{"formula": "Al4 N3 P1", "sg": "P-6m2", "xc": "GW (G0W0@PBE)", "theoretical minimum direct energy gap [eV]": 2.621}
{"formula": "ordered Ga0.5Al0.5N", "sg": "P3m1", "case": "-1% uniaxial strain along [0001]", "xc": "PBE+D3(BJ)", "theoretical minimum direct energy gap [eV]": 2.971}
{"formula": "Br1 Cs3 I2", "sg": "I4/mmm", "case": "-2.25% biaxial strain in the (001) plane, other dimensions held", "xc": "B3LYP", "theoretical minimum direct energy gap [eV]": 5.423}
{"formula": "SrCeO3", "sg": "P3m1", "xc": "PBEsol0", "theoretical minimum direct energy gap [eV]": 4.319}
{"formula": "ordered YSc0.5In0.5N2", "sg": "P2/m", "case": "-2.4% biaxial strain in the (001) plane", "xc": "r²SCAN", "theoretical minimum direct energy gap [eV]": 1.091}
{"formula": "8H-ZnS", "sg": "P63mc", "case": "-4.5% biaxial strain in the (0001) plane", "experiment": "unstrained ZnS (8H, P63mc): band gap 3.83 eV", "xc": "HSE06@PBE", "theoretical minimum direct energy gap [eV]": 3.330}
{"formula": "Cl6 In1 Li1 Tl2", "sg": "P4/mmm", "xc": "PW91", "theoretical minimum direct energy gap [eV]": 1.717}
{"formula": "K2 N2 Te1 Zn3", "sg": "P6/mmm", "xc": "HSE", "theoretical minimum direct energy gap [eV]": 1.804}
{"formula": "zirconium disulfide", "sg": "P-3m1", "xc": "HSE", "theoretical minimum direct energy gap [eV]": 2.268}
{"formula": "B4 N3 P1", "sg": "Cm", "xc": "GW (G0W0@PBE)", "theoretical minimum direct energy gap [eV]": 3.101}
{"formula": "mercury thiogallate", "sg": "Ama2", "case": "+2.4% biaxial strain in the (001) plane", "experiment": "unstrained HgGa2S4 (thiogallate, I-4): smallest direct gap 2.84 eV (300 K, optical)", "xc": "GGA-PBEsol", "theoretical minimum direct energy gap [eV]": 0.562}
{"formula": "Cd1 Pb2 Se1 Te2", "sg": "P-3m1", "xc": "HSEsol", "theoretical minimum direct energy gap [eV]": 1.093}